{"formula": "Si(100)-(2×1), with one OH and one H on each dimer, and every OH on the same side of the row", "case": "surface Si atom (bonded to 3 Si, and to O of the adsorbate; 1.6 Å below the adsorbate-free surface's top heavy atom) beside reacted Ti(OMe)4 (turned into C4H13O5Ti (with OH from the slab, on Si)), coverage 0.85 per nm²", "xc": "HSE06 ΔSCF on r2SCAN+rVV10 geometries", "remark": "its lab check passed, but had no case like this; the surface is metastable, as it has a lower form; other products may be lower", "core-level Si 2p3/2 binding energy (from the vacuum level of the adsorbate-free surface, calibrated to one measured line) [eV]": 104.79, "core-level Si 2p3/2 binding-energy shift (relative to the substrate's own line) [eV]": 1.11}